Simulation summary

compound & symmetry & case & functional & remark & shortest Si-C bond (at the core) [Å] & longest Si-C bond (at the core) [Å] \\
\hline
SiC & F-43m, cubic & perfect 0° (screw) dislocation, Burgers vector 1/2⟨110⟩, line along ⟨110⟩, core structure: shuffle set, in the middle of a six-membered ring, dipole array with cores 15 Å apart & r²SCAN & not checked against measurements & 1.80 & 2.13 \\